When the reaction H2O* + O* → 2 OH* on Ir(111) precovered with 9.7 O per nm² (1.03 nm² cell) is calculated with r2SCAN+rVV10//rev-vdW-DF2 (remark: not checked against measurements; the layer rearranges into a higher form than its reference, and a lower one may exist; the search may have missed a lower arrangement of the layer), the ΔE_rxn (species adsorbed separately) is 0.24 eV.